SeO2 in P4_2/mnm, no. 136
functional: PBEsol+D3(BJ)
remark: doubtful: it includes the strain energy of another functional's geometry
energy relative to the P1 phase: 252.6 meV/atom

SiO2 in P6_222, no. 180
functional: DFT (LDA)
remark: doubtful: it includes the strain energy of another functional's geometry
energy relative to the P1 phase: -43.43 meV/atom

ZrSeTe in C2/m, no. 12
functional: PET-MAD-S 1.6 (machine-learned potential)
remark: doubtful: it includes the strain energy of another functional's geometry
energy relative to the P1 phase: -5.29 meV/atom

AlSe2 in Pa-3, no. 205
functional: r²SCAN+rVV10
remark: doubtful: it includes the strain energy of another functional's geometry
energy relative to the P1 phase: 139.2 meV/atom

MoSeTe in P-3m1, no. 164
functional: DFT (LDA)
remark: doubtful: it includes the strain energy of another functional's geometry
energy relative to the P1 phase: -43.96 meV/atom